Compound & Space group & Case & Method & Remark & Result \\
\hline
underdense amorphous InGaZnO4 of density 5.24 g/cm³ & - & O atom (neighbours Zn at 1.90 Å (which has 3 O), Zn at 1.90 Å (3 O), Zn at 1.95 Å (4 O); 2.81 Å from the defect) at an O vacancy holding one H (charge +1; as H on metal; the missing O was bonded to 1 In and 2 Zn; nearest metals In at 1.9 Å, Zn at 2.2 Å, Zn at 2.3 Å, Zn at 3.3 Å and In at 4.1 Å) & LAK ΔSCF on r²SCAN geometries & not checked against measurements; a learned potential made the glass; includes a lasting rearrangement of the glass; without the cell's charged background, about 0.2 eV higher per unit of positive charge & ΔE_B(O 1s) with respect to the pristine-film O average -0.32 eV \\
SiO2/Si(001) under 1.5% biaxial compressive strain & - & O atom (bonded to 2 Si at 1.61 Å with an angle of 134°; 2.7 Å into the amorphous SiO2 from the interface) in a stack & HSE06 ΔSCF & atoms' shifts narrowly missed their lab check; one small model of the interface & O 1s core-level shift with respect to the mean binding energy in the a-SiO2 interior -0.04 eV \\
amorphous In2O3 & - & O atom (neighbours In at 2.07 Å (which has 6 O), In at 2.09 Å (5 O), In at 2.11 Å (5 O); 2.71 Å from the defect) at interstitial H (charge -1; as H on metal; nearest metals In at 2.0 Å, In at 2.0 Å, In at 2.6 Å, In at 2.8 Å and In at 3.4 Å) & HSE06 ΔSCF on r²SCAN geometries & not checked against measurements; a learned potential made the glass; usually not the lowest form at this charge; without the cell's charged background, about 0.2 eV higher per unit of positive charge & ΔE_B(O 1s) with respect to the pristine-film O average -0.88 eV \\
α-quartz SiO2 & P3221 & C on O's site, charge +2, atom: O with 1 C at 1.28 Å and 1 Si at 1.79 Å, 1.2 Å from the defect & HSE06 ΔSCF on r²SCAN geometries & such values missed their lab check & change in oxygen 1s binding energy from its perfect-crystal value 4.17 eV \\